{"formula": "GaS (gallium(II) sulfide)", "case": "freestanding sheet, fixed GaSe cell", "xc": "HSE06@PBE", "E_vac − E_VBM [eV]": 6.49}
{"formula": "InI₃ (indium(III) iodide)", "case": "freestanding sheet", "xc": "BLYP", "E_vac − E_VBM [eV]": 6.01}
{"formula": "lead tin arsenide (PbSnAs₂)", "case": "freestanding sheet", "xc": "PBE+D3(BJ)", "remark": "doubtful", "E_vac − E_VBM [eV]": 4.21}
{"formula": "HfSn₂SSe₅", "case": "freestanding sheet, biaxial strain ε∥ = +0.75%", "xc": "GGA-PBEsol", "E_vac − E_VBM [eV]": 5.94}